Computed values

When Ca on Al's site next to Zr on Al's site in alpha-Al2O3 (R-3c) (charge 0, atom: Ca with 6 O at 2.06 to 2.36 Å, part of the defect) is calculated with PBEsol ΔSCF on r²SCAN geometries (remark: such values missed their lab check, which had only other elements), the Ca 2p XPS chemical shift vs. Ca on the Al site (q = -1) is 0.57 eV.